{"compound": "Ti4PdCu", "space_group": "P4/mmm", "method": "r²SCAN", "elastic constant C33 [GPa]": 177.8, "elastic constant C44 [GPa]": 84.96, "Poisson's ratio from the Hill-averaged bulk and shear moduli": 0.323, "polycrystalline longitudinal elastic wave velocity vl [km/s]": 5.846, "transverse wave speed cT in a polycrystalline solid [km/s]": 2.987, "Debye temperature from elastic constants [K]": 398.3}
{"compound": "La3O", "space_group": "P6322", "method": "GGA-PBEsol", "elastic constant C33 [GPa]": 76.48, "elastic constant C44 [GPa]": 20.31, "Poisson's ratio from the Hill-averaged bulk and shear moduli": 0.335, "polycrystalline longitudinal elastic wave velocity vl [km/s]": 3.317, "transverse wave speed cT in a polycrystalline solid [km/s]": 1.653, "Debye temperature from elastic constants [K]": 185.8}
{"compound": "CrRhPd6", "space_group": "P4/mmm", "method": "GGA-PBEsol", "remark": "doubtful", "elastic constant C33 [GPa]": 258.3, "elastic constant C44 [GPa]": 110.3, "largest single-site spin moment (m_max) [μ_B]": 2.805, "Poisson's ratio from the Hill-averaged bulk and shear moduli": 0.332, "polycrystalline longitudinal elastic wave velocity vl [km/s]": 5.163, "transverse wave speed cT in a polycrystalline solid [km/s]": 2.590}
{"compound": "Zr4MoGe3", "space_group": "I4/mcm", "method": "GGA-PBEsol", "elastic constant C33 [GPa]": 277.3, "elastic constant C44 [GPa]": 47.68, "Poisson's ratio from the Hill-averaged bulk and shear moduli": 0.291, "polycrystalline longitudinal elastic wave velocity vl [km/s]": 5.657, "transverse wave speed cT in a polycrystalline solid [km/s]": 3.071, "Debye temperature from elastic constants [K]": 389.3}